At the r2SCAN+rVV10 level, HeLaOBr (P4/nmm, no. 129) shows a formation energy from the elements of -2.5 eV atom⁻¹.
At the r2SCAN+rVV10 level, Ce3Au3Sb4 (I-43d) shows a formation energy from the elements of -1.0 eV atom⁻¹.